## monoclinic ZrO2 [P21/c], Fe on Zr's site, net spin 5 μB at charge -1 and 4 μB at charge -2
DD-r2SCAN results
remark: such values missed their lab check
E_em for electron capture at q = -1 (vertical, if radiative): 1.07 eV
vertical photoionization energy for electron emission from charge state -2: 3.02 eV

## alpha-Al2O3 [R-3c], As on O's site, net spin 0 μB at charge +5 and 1 μB at charge +4
HISS results
remark: it has rearranged away from the named sites; an unsure charge correction; such values missed their lab check
E_em for electron capture at q = +5 (vertical, if radiative): 5.37 eV
vertical photoionization energy for electron emission from charge state +4: 8.04 eV
vertical luminescence energy for valence-band hole capture, initial defect charge +4: 1.41 eV
vertical optical ionization energy, hole to the valence band, initial charge state +5: 4.08 eV

## anatase (TiO2), substitutional Bi impurity at the Ti site, net spin 1 μB at charge 0 and 0 μB at charge -1
HISS results
remark: one charge is never the lowest (negative U); such values missed their lab check
E_em for electron capture at q = 0 (vertical, if radiative): 0.50 eV
vertical photoionization energy for electron emission from charge state -1: 2.57 eV

## low quartz (SiO2), H-Sn pair (H_i–Sn_Si), net spin 0 μB at charge +1 and 1 μB at charge 0
r²SCAN results
remark: such energies were too low in their lab check
E_em for electron capture at q = +1 (vertical, if radiative): 1.48 eV
vertical photoionization energy for electron emission from charge state 0: 5.24 eV
vertical luminescence energy for valence-band hole capture, initial defect charge 0: 1.37 eV
vertical optical ionization energy, hole to the valence band, initial charge state +1: 5.13 eV

## 4H-SiC [P6_3mc, No. 186], O-vacancy pair (O_i–v_Si), on the hexagonal site of Si, net spin 0 μB at charge 0 and 1 μB at charge -1
r²SCAN results
remark: the same atoms are lower as another defect; the spin is unsure; may be a broken-symmetry spin state; such energies were too low in their lab check
E_em for electron capture at q = 0 (vertical, if radiative): 0.66 eV
vertical photoionization energy for electron emission from charge state -1: 1.41 eV
vertical luminescence energy for valence-band hole capture, initial defect charge -1: 1.20 eV
vertical optical ionization energy, hole to the valence band, initial charge state 0: 1.94 eV

## GaN, Zn-Al pair (Zn_Ga–Al_Ga), net spin 1 μB at charge 0 and 0 μB at charge -1
HISS results
remark: such values missed their lab check
E_em for electron capture at q = 0 (vertical, if radiative): 2.41 eV
vertical optical ionization energy, hole to the valence band, initial charge state 0: 1.65 eV

## InGaZnO4 [P2/m], Mg on Zn's site next to interstitial F, with its cations ordered, net spin 2 μB at charge +1 and 1 μB at charge 0, in a metastable form at charge 0
HSE results
remark: the same atoms are lower as another defect; the spin is unsure; such energies were too low in their lab check
E_em for electron capture at q = +1 (vertical, if radiative): 1.13 eV
vertical optical ionization energy, hole to the valence band, initial charge state +1: 1.89 eV

## GaSb, substitutional Ti impurity at the Ga site, net spin 1 μB at charge 0 and 2 μB at charge -1
DD-r2SCAN results
remark: such values missed their lab check
E_em for electron capture at q = 0 (vertical, if radiative): 0.18 eV
vertical photoionization energy for electron emission from charge state -1: 0.28 eV
vertical luminescence energy for valence-band hole capture, initial defect charge -1: 0.42 eV
vertical optical ionization energy, hole to the valence band, initial charge state 0: 0.52 eV